Within LDA, a (1 1 0)-oriented surface of Sr-Mg-Zn compound Sr2MgZn [P4/mmm, tetragonal] (d_slab = 5.5 Å) is found to have a vacuum work function of 2.79 eV.

A Sb substitutional on Ge in orthorhombic manganese germanium nitride (sublattice concentration 1/8) was studied in PBEsol, where its M_tot per cell equals 0.969 μB and its maximum atom-resolved spin moment equals 3.651 μB.

A Sn substitutional on As in caesium arsenide [P63cm, hexagonal] (sublattice concentration 1/6) was studied in MACE-MPA-0 (machine-learned potential), where its substitution energy equals 1.00 eV.

Within HSE06, a (1 0 0)-oriented surface of Pd-Au-Ag compound PdAuAg4 [C2/m, monoclinic] (d_slab = 17.0 Å) is found to have a calculated VBM–CBM gap of 0.00 eV.

A neutral Se vacancy (next to 2 Cd and 2 Zn) in Cd3ZnSe2Te2 [Amm2] (32-atom cell, from the pure elements) was studied in r2SCAN, where its defect formation energy equals 3.13 eV.

Within rVV10, InAt3 [C2/m] is found to have a bulk modulus K of 16 GPa.

Within PBEsol, a (0 0 1)-oriented surface of Pt-Ni-Cu compound Pt4NiCu4 [I4/mmm, tetragonal] (d_slab = 7.3 Å) is found to have a vacuum work function of 5.22 eV.

Within r2SCAN, a neutral Te interstitial in Zn5Se3Te2 [R3m] (40-atom cell) is found to have a largest displacement of a host atom of 1.358 angstrom.